Computed values

| Crystal | Symmetry | Case | Theory | Remark | Result |
|---|---|---|---|---|---|
| 4H-SiC | - | platinum on the silicon site (PtSi), 4H polytype, charge -2, spin 1, on the hexagonal site of Si, about C3v symmetry, nucleus: Pt with 4 C at 2.09 to 2.13 Å, part of the defect and with the most spin | PBEsol on HSE06 geometries | transition-metal guests' couplings missed their lab check; the ground state is unsure; a mean over unlike nuclei or directions; the orbital term is left out, and may be large | axial ¹⁹⁵Pt hyperfine coupling b (A∥ = a + 2b) -138 MHz |
| Ir(111), with a quarter layer of O in fcc hollows (2×2) | - | gain peak (mostly the umbrella of CH3 bonded to Pt; the lower in wavenumber of 2 such) in the infrared difference spectrum (after less before, reacting groups only, field normal to the surface, 20 cm-1 line width) of the step Pt(MeCp)Me3 → C9H15Pt* + H* (Pt(MeCp)Me3 dissociates at a C-H bond of the ring's methyl), 1.0 nm² cell | r²SCAN+rVV10 | not checked against measurements; the product may have lower forms | infrared intensity gained (per cell, as that of one line of the same height) 1.8 km/mol |
| alpha-Al2O3 | - | gallium–carbon defect pair (GaAl–CAl), charge 0, spin 1/2, about C1 symmetry, nucleus: Al with 6 O at 1.75 to 2.17 Å, 3.15 Å from the atom with the most spin, mean of 2 alike | PBEsol on HSE06 geometries | this charge is never the stable one; the sign means little, as η is near 1 | quadrupole coupling eQVzz/h of ²⁷Al -8.16 MHz |
| bixbyite In2O3 | Ia-3 | interstitial H next to interstitial O, net spin 1 μB at charge 0 and 0 μB at charge -1 | HISS | one charge is never the lowest (negative U); the host also self-traps holes; from an extrapolated curve; such barriers missed their lab check, and real ones can be far lower | classical capture barrier from the configuration-coordinate curves (hole capture at charge -1) 0.13 eV |
| Ge(111), with one H on each top Ge atom | - | ordered monolayer of the alkene C10H20 (Ge-H* + R-CH=CH2 → Ge-CH2CH2R*, R = octyl), 4.81 molecules per nm², 2 per cell | r²SCAN+rVV10 on rev-vdW-DF2 geometries | not checked against measurements | reaction energy per molecule (from the uncoated surface and the gas, negative if favourable) -2.07 eV |
| elementary step NH3(ads) + O(ads) → NH2(ads) + OH(ads) on the Al-terminated (100) surface of NiAl | - | - | RPBE//rev-vdW-DF2 | not checked against measurements | reaction energy (each species adsorbed separately) -0.48 eV |
| V_O near the a-Al2O3/1L-WSe2 interface | - | 4.9 Å into the amorphous Al2O3 from interface 2, at a site bonded to 3 Al | TASK | one site in one model; a metastable level in HSE06; the same calculation in HSE06 missed its lab check | transition level above valence band of monolayer WSe2 (+1/0) 0.70 eV |
| In-Ga-Zn oxide (amorphous, 5:1:6 metal atomic ratio) | - | In atom (bonded to 5 O; 3.61 Å from the defect) at an O vacancy (charge 0; the missing O was bonded to 2 In and 1 Ga; nearest metals In at 1.6 Å, Ga at 1.7 Å, In at 2.4 Å, Zn at 3.3 Å and In at 3.6 Å) | HSE06 on r²SCAN geometries | such values missed their lab check, which had only other elements; a learned potential made the glass; it may ionize in a larger cell | quadrupole coupling C_Q of ¹¹⁵In 314 MHz |
| amorphous InGaZnO4 with 6.9 OH per nm² | - | C atom (in C6H15O3Ti; bonded to 3 H and C; one of 4 alike) of the adsorbed product of the step O-Ti(OiPr)3* + H2O → O-Ti(OH)(OiPr)2* + iPrOH (earlier: Ti(OiPr)4 binds at O-H and loses OiPr as iPrOH), coverage 0.86 per nm² | PBEsol ΔSCF on r²SCAN+rVV10 geometries | not checked against measurements; one small patch, and a learned potential made the glass; the surface is metastable, as it has a lower form; the product may have lower forms | core-level C 1s binding-energy shift (relative to C bonded to 3 H and C in gaseous Ti(OiPr)4) -0.43 eV |
| amorphous In-Ga-Zn oxide (In:Ga:Zn = 2:3:1) | - | O atom (of a hydroxyl; neighbours Ga at 1.87 Å (which has 4 O), Ga at 2.26 Å (5 O), In at 2.32 Å (6 O); H at 0.993 Å; 0.99 Å from the defect) at interstitial H (charge +1; as a hydroxyl; nearest metals Zn at 2.3 Å, Zn at 2.4 Å, Ga at 2.4 Å, Ga at 2.5 Å and In at 3.0 Å) | LAK on r²SCAN geometries | such values missed their lab check; a learned potential made the glass | quadrupole coupling C_Q of ¹⁷O -4.61 MHz; field-gradient asymmetry η 0.63 |
| bare (110)-oriented GaAs substrate | - | etch step *Ga + *AsH2 + HBr(g) → *Ga-Br + AsH3(g) (HBr turning AsH2 into AsH3; once the site has reacted with 2 HBr), 1.35 nm² cell | r²SCAN+rVV10 | charges from the smooth valence density | Bader charge of the reacting As atom at the transition state 0.33 e; Bader charge of the reacting Br atom at the transition state -0.38 e; Bader charge of the reacting H atom at the transition state 0.20 e |
| hydroxylated monoclinic ZrO2(-111), with 4.5 bridging OH per nm² | - | O atom (bonded to S) of intact adsorbed MeSO3H, coverage 0.75 per nm² | r²SCAN+rVV10 | at best metastable, as a reacted form is lower; a bond of the surface opens | bond length O-S 1.43 Å; height above the adsorbate-free surface's top heavy atom 3.1 Å |
| tetragonal rutile SnO2 | - | zinc–aluminum defect pair (ZnSn–AlSn), charge -2, spin 1/2, about Cs symmetry, nucleus: Sn with 6 O at 1.99 to 2.15 Å, 2.15 Å from the atom with the most spin | r²SCAN on HSE06 geometries | - | net spin on the atom (in its Voronoi cell) -0.007 electrons |
| In-Ga-Zn oxide (amorphous, 1:4:1 metal atomic ratio) | - | In atom (bonded to 6 O at 2.10 to 2.20 Å), defect-free, quenched sample 3 | r²SCAN with semicore states | such values missed their lab check, which had only other elements; a learned potential made the glass | quadrupole coupling C_Q of ¹¹⁵In 90 MHz |
| amorphous SiO2 with a surface OH concentration of 4.1 × 10¹⁴ cm⁻² | - | etch step (*O)Si(OH)3 + H2O(g) + H2O(g) → *OH + H2O(g) + Si(OH)4(g) (H2O breaking the last Si-O back bond, with a second H2O as the proton's relay; once the site has reacted with 2 H2O), at the Si that starts bonded to O at 1.62, O at 1.63, O at 1.63 and O at 1.63 Å, whose 1.63 Å bond breaks, 1.45 nm² cell | r²SCAN+rVV10 | one patch of a glass that a learned potential made; one site of one small amorphous model; the surface is metastable, as it has a lower form | change in the cell's outward dipole (after the step, with any gaseous product gone, from the surface before the step) -0.08 e Å |
| Al3Ti | I4/mmm | vacancy–oxygen defect pair (V(Ti)–O(i)), D022 structure | RPBE | not checked against measurements | formation energy relative to that of O's most stable site (extreme Al-rich limit, where a native defect costs no energy) 0.00 eV; formation energy relative to that of O's most stable site (extreme Ti-rich limit, where a native defect costs no energy) 1.26 eV; formation energy relative to that of O's most stable site (chemical potentials midway between their two extremes) 0.36 eV |
| Zr | P63/mmc | in tension along [2-1-10], other stresses relaxed | r²SCAN | - | transverse strain (perpendicular to the load and to [0001], at 1% tensile strain) -0.3 %; transverse strain (perpendicular to the load and to [0001], at 2.5% tensile strain) -0.8 %; transverse strain (perpendicular to the load and to [0001], at 3.8% tensile strain) -1.3 %; transverse strain (perpendicular to the load and to [0001], at 4.4% tensile strain) -1.5 %; transverse strain (perpendicular to the load and to [0001], at 5% tensile strain) -1.8 %; transverse strain (perpendicular to the load and to [0001], at 5.3% tensile strain) -2.0 % |
| [Hf(C5HF6O2)(OH)3(H2O)] (solvent: water) | - | distorted octahedral, singlet, ligand bound by 2 carbonyl O; ligand, in any protonation state: hexafluoroacetylacetonate | B3LYP-D4/C-PCM with no outer waters | - | O-H bond length of the most positive H 0.971 Å; zero-point energy 328.2 kJ/mol; coordination number of Hf 6 |
| BAs:S (F-43m, [S] = 2.3×10²¹ cm⁻³, 6.25% of the As sublattice) | - | periodic array of neutral dopants, at the undoped r2SCAN lattice, no spin-orbit coupling | r²SCAN | not checked against measurements | band velocity relative to the undoped band's (corrected for the array's band folding, at the Fermi surface) 0.97; spectral weight kept by the unfolded band (at the Fermi surface) 91 %; share of the band on S (at the Fermi surface) 8.7 %; share of the band on the replaced atom before doping (at the Fermi surface) 3.4 % |
| gaseous CoH(cod)⁻ | - | anion of: (1,5-cyclooctadiene)hydridocobalt | ωB97M-V//ωB97X-D3(BJ) | spin-contaminated | ground-state spin multiplicity 2 |
| Ti | P63/mmc | unsupported Ø 0.61 nm nanowire with [2-1-10] axial orientation, made, 5 atoms per repeat | r²SCAN | partly reconstructed from the ideal cut; magnetic here, unlike the bulk, perhaps spuriously; a lower magnetic state may have been missed | density of states at the Fermi level 0.682 states/(eV atom) |
| amorphous indium zinc oxide with an atomic In:Zn ratio of 5:1 | - | O atom (bonded to 4 In at 2.07 to 2.22 Å), defect-free, quenched sample 7 | r²SCAN with semicore states | such values missed their lab check; a learned potential made the glass; the sign means little, as η is near 1 | quadrupole coupling C_Q of ¹⁷O 2.44 MHz |
| HfZrO4 | P-1 | rhodium on the zirconium site (RhZr), an ordered alloy | r²SCAN | this charge state isn't settled | Bader charge of the Rh atom (defect charge +4) 1.97 e |
| amorphous In-Ga-Zn oxide (In:Ga:Zn = 3:1:1) | - | O atom (bonded to 3 In and 1 Ga; 3.73 Å from the defect) at an O vacancy with one H 4.0 Å away (charge -1; as H on metal; the missing O was bonded to 2 In and 2 Zn; the metals nearest to the vacant site are Ga at 1.6 Å, In at 1.6 Å, Zn at 2.1 Å, Ga at 3.2 Å and Zn at 3.4 Å) | HSE06 on r²SCAN geometries | such values missed their lab check; a learned potential made the glass; it may ionize in a larger cell; metals trap two of the electrons, and in HSE06 such forms are almost never as stable as charge +1 | quadrupole coupling C_Q of ¹⁷O 3.57 MHz |
| Au_6/F-TiN(111) (full F layer on the next N sites) | - | lowest form found, unreacted with the surface | r²SCAN+rVV10 | this method missed its lab check; the intact adatom is only metastable; a larger cell may hold a lower, longer shape; an idealized termination | binding energy per atom against isolated adatoms (positive if bound) 1.80 eV; energy to detach one atom as an isolated adatom 3.00 eV |
| reaction MoH2Cp2* + O* → MoH2(cyclo[CCHCHCHCH])(Cp)* + OH* on Mo(110) precovered with 6.8 O per nm² | - | 1.75 nm² cell | optB88-vdW//rev-vdW-DF2 | the same calculation in rev-vdW-DF2 missed its lab check on clean surfaces' barriers; an adsorbate's ring lies on the surface, and has nearly left its metal | activation barrier from the separately adsorbed reactants 1.55 eV |
| O vacancy near the interface of Hf0.5Zr0.5O2 on SiO2 on Si(001) | - | 0.2 Å into the Si from interface 4, the lower (001) face of Si against SiO2, at a site bonded to 2 Si | HSE | one site in one model; one charge is only metastable; this method missed its lab check | transition level above valence band of Si (-1/-2) 1.30 eV; transition level below conduction band of Si (-1/-2) -0.17 eV; transition level above valence band of amorphous Hf0.5Zr0.5O2 (-1/-2) 4.59 eV; transition level below conduction band of amorphous Hf0.5Zr0.5O2 (-1/-2) 0.72 eV; transition level above valence band of amorphous SiO2 (-1/-2) 5.07 eV; transition level below conduction band of amorphous SiO2 (-1/-2) 2.40 eV |
| Ta interstitial in a-Ta40W35Si25 | - | relaxed from the largest voids, mean over sites | RPBE on r²SCAN geometries | the same calculation in r2SCAN missed its lab check; a learned potential made the glass; other atoms move most in some hops; some hops don't start from their lowest state; the glass settled further at some sites; single hops understate the barrier to diffusion | barrier of the easiest single hop 1.46 eV |
| bare Ta(110) | - | C atom (in C8H13Pt; bonded to H and 2 C, and to 2 Ta of the surface) of reacted Pt(MeCp)Me3 (split into C8H13Pt (on Ta) and CH3 (on Ta)), coverage 0.81 per nm² | PBEsol ΔSCF on r²SCAN+rVV10 geometries | not checked against measurements; other products may be lower | core-level C 1s binding-energy shift (relative to C bonded to H, 2 C and Pt in gaseous Pt(MeCp)Me3, C-C 1.43 Å, C-Pt 2.33 Å, after adding the adsorbate-free surface's work function) -1.03 eV |
| SiH2I2* → SiHI2* + H* on the Si-terminated CoSi2(111) surface with 6.3 CH2CHCH2/nm² preadsorbed | - | 1.12 nm² cell | RPBE//rev-vdW-DF2 | the surface itself rearranges; the layer rearranges into a higher form than its reference, and a lower one may exist; the search may have missed a lower arrangement of the layer; the barrier may be too low, as DFT didn't follow the whole path | energy of the transition state relative to the gas-phase reactant 2.95 eV |
| SiO2/Si(110) | - | Si dangling bond (backed by three Si, a centre of the Pb family) with added F near the interface, 0.9 Å into the Si from interface 2 | r²SCAN | one site in one model; the site was built around H, so may be tight; a lower structure may be missing; not checked against measurements | binding energy (positive if bound) relative to interstitial F 7.8 Å into the Si (Fermi level at the VBM of Si) 2.41 eV; binding energy (positive if bound) relative to interstitial F 7.8 Å into the Si (Fermi level at mid-gap of Si) 2.79 eV; binding energy (positive if bound) relative to interstitial F 7.8 Å into the Si (Fermi level at the CBM of Si) 2.79 eV |
| diamond cubic Si | Fd-3m | selenium–gold defect pair (SeSi–AuSi), charge +2, spin 1/2, about Cs symmetry, nucleus: Si with 3 Si at 2.32 to 2.38 Å and 1 Au at 2.43 Å, 4.04 Å from the atom with the most spin, mean of 2 alike | DD-PBE0 on HSE06 geometries | the isotropic part lacks core polarization | isotropic ²⁹Si hyperfine coupling a -15.4 MHz; axial ²⁹Si hyperfine coupling b (A∥ = a + 2b) -8.38 MHz |